[r²SCAN] CrAl3 (space group I4/mmm) (remark: not the ground state): volume = 14.7 Å³ per atom
[PET-OMat-S (machine-learned potential)] monoclinic ordered Cd0.25Hg0.25Zn0.5Te (space group #8), +1% biaxial strain in the (001) plane: volume = 33.3 Å³ per atom
[r²SCAN+D3(BJ)] monoclinic AuPO2 (space group #6): volume = 14.9 Å³ per atom
[SevenNet-l3i5 (machine-learned potential)] tetragonal calcium rhodium oxide CaRhO (space group #131): volume = 16.8 Å³ per atom
[r²SCAN] monoclinic AgAlSiTe2Se2 (space group #5), C2 order with 33% unlike pairs: volume = 28.6 Å³ per atom
[GGA-PBEsol] cubic Hf-Li-Zn compound HfLi4Zn (space group #216): volume = 15.5 Å³ per atom
[MS0] tetragonal Nb-Mo-Ru compound Nb3MoRu2 (space group #123), +1.5% uniaxial strain along [001]: volume = 16.1 Å³ per atom
[GGA-PBEsol] hexagonal Ta4GaGeC2 (space group #187): volume = 14.0 Å³ per atom
[rVV10] triclinic C6H6N2O2Se (space group #2): volume = 10.7 Å³ per atom
[GGA-PBEsol] tetragonal Ru-Fe-Cd compound RuFe3Cd4 (space group #123): volume = 15.4 Å³ per atom
[GGA-PBEsol] orthorhombic iridium copper nitride IrCuN4 (space group #65): volume = 10.0 Å³ per atom
[GGA-PBEsol] Ti6MnCo (space group I4/mmm): volume = 14.5 Å³ per atom
[r²SCAN] PtCo2Ni2Si10 (space group R3m): volume = 13.3 Å³ per atom
[HSE] monoclinic potassium selenide K2Se5 (space group #12), at 2 GPa: volume = 27.1 Å³ per atom
[PET-OMat-S (machine-learned potential)] cubic ordered Ta0.75Nb0.25FeCoGa (space group #215), -3% biaxial strain in the (111) plane: volume = 12.6 Å³ per atom
[HSE] rhombohedral lutetium tungsten nitride LuWN3 (space group #161): volume = 12.1 Å³ per atom